Computed values

Y₃Al in Pm-3m, (100) surface | DFT-r2SCAN | surface formation energy 1.00 J/m2
Sr2TiO4 in P21/c, (10-3) surface | DFT-r2SCAN | surface formation energy 0.86 J/m2
W₃Tc in Pm-3n, (100) surface | DFT-r2SCAN | surface formation energy 3.37 J/m2
B2 PdAl in Pm-3m, (221) surface | DFT-r2SCAN | surface formation energy 1.58 J/m2
Au₃Al in Pm-3m, (100) surface, alt. termination | DFT-r2SCAN | surface formation energy 1.00 J/m2
WNiIr in Imm2, (101) surface, NSP calculation | DFT-r2SCAN | surface formation energy 3.17 J/m2
YMoC₂ in Pnma, (001) surface | DFT-r2SCAN | surface formation energy 1.77 J/m2
Ti₃MoAl₂ in I4/mmm, (001) surface | DFT-r2SCAN | surface formation energy 1.99 J/m2